First-principles data

single zirconium adatom at a close-packed step of Cu(100) / DFT-PBEsol (remark: the same calculation in r2SCAN+rVV10 missed its lab check on barriers; the adatom is metastable, as it's lower once it enters or rearranges the surface) / hopping barrier on the upper terrace: 0.519 eV / hopping barrier along the step's foot: 0.299 eV / barrier for descending the step by a hop, from its upper edge: 1.421 eV / Ehrlich-Schwoebel barrier by a hop (descent saddle less terrace saddle): 1.127 eV / barrier for descending the step by exchange, from its upper edge: 0.235 eV / Ehrlich-Schwoebel barrier by exchange (descent saddle less terrace saddle): -0.059 eV
a Ga dangling bond (backed by three N) with added Cl near the interface of SiO2 on the polar faces of GaN, 0.6 Å into the GaN from interface 1, the Ga face, (0001), of GaN against SiO2 / DFT-HSE06 (remark: one site in one model; the passivant also bonds to other atoms) / net spin moment (charge state +2): 0.00 μB / length of the Cl atom's shortest bond, to N (charge state +2): 1.806 Å / intrinsic atomic orbital (IAO) charge of the Cl atom (charge state +2): 0.31 e
aqueous-phase scission of the zirconium–oxygen bond in Zr(OH)₃-OZr(OH)₃ (a molecular model for ZrO₂) by the HF₂⁻ ion, 1 further explicit water, etchant at 1 mol/L, a path on which the metal first binds the new group / ωB97M-V/SMD//B3LYP-D4 (remark: this method missed its lab check; the metal has fewer neighbors than in many solids, so may react far more easily than its film; the metal may hold too few waters; with so few waters the barrier may be far off; ωB97M-V's barriers on metals are below measured ones; forms with a further bridge, which can be much lower, were left out) / gas-phase electronic part of the Gibbs energy barrier at 25 °C: 37.5 kJ/mol / continuum solvation part of the Gibbs energy barrier at 25 °C: 27.1 kJ/mol / zero-point part of the Gibbs energy barrier at 25 °C: -10.5 kJ/mol / thermal enthalpy part of the Gibbs energy barrier at 25 °C: -3.3 kJ/mol / entropic (-TΔS) part of the Gibbs energy barrier at 25 °C: 8.8 kJ/mol
bare Pd(111), ordered monolayer of the amine C4H11N (R-NH2 → RNH2*, R = butyl), 3.81 molecules per nm², 1 per cell / optB88-vdW on rev-vdW-DF2 geometries (remark: not checked against measurements; r2SCAN+rVV10's magnetism here may be an artefact) / reaction energy per molecule (from the uncoated surface and the gas, negative if favourable): -1.38 eV